DFT results

crystal, symmetry, case, method, remark, result
Gd2Pd6In, P-3m1, -0.75% [0001] uniaxial strain, r2SCAN, doubtful, electronic density of states near the Fermi level (within about 0.2 eV) 0.355 states/eV per atom
Ta2MoWSi2C6, Cm, "(001)-plane biaxial strain: +2.4%, cell clamped out of plane", HISS, -, electronic density of states near the Fermi level (within about 0.4 eV) 0.254 states/eV per atom; strain energy per atom 23.64 meV atom⁻¹; average in-plane stress (tensile positive) 12.36 GPa
CsNa2BiSe4, I-42m, -, HSE06, -, calculated band-gap energy 1.81 eV
Au2CuPbTe4, I-42m, -, PET-MAD-S 1.6 (machine-learned potential), -, heat of formation -0.08 eV/atom
KFeO3, Pm-3m, magnetic ordering: 120° spiral, r2SCAN, -, electronic density of states near the Fermi level (within about 0.4 eV) 0.602 states/eV per atom; largest local magnetic moment (spin contribution) 2.597 μ_B; total energy with respect to the ferromagnetically initialised state 386.2 meV per Fe atom
cubic perovskite BaNpO3, -, -, PBEsol, -, bulk modulus B 131 GPa
MoWCr10, P-1, -, PET-OMat-S (machine-learned potential), -, G_Hill 111.4 GPa; VRH-averaged elastic modulus E 285.6 GPa; Poisson's ratio from the Hill-averaged bulk and shear moduli 0.282; polycrystalline P-wave velocity 6.409 km s⁻¹; polycrystalline shear wave velocity 3.530 km s⁻¹; θD from the mean sound velocity 506.3 K
LaAgGa, P63/mmc, -, HISS, -, atomic volume 24.5 A^3/atom
PoSbBr, P3m1, -, r²SCAN+D3(BJ), -, atomic volume 33.8 A^3/atom
Pb2Cd2S3Se, Pmm2, -, r2SCAN, -, heat of formation -0.57 eV/atom
Cd5S4Se, R3m, "(0001) biaxial strain, ε = +1%", r2SCAN, -, perpendicular strain ε⊥ along the (0001) normal -0.901 %
SnCdGe2As4, P1, -, r2SCAN, -, atomic volume 25.6 A^3/atom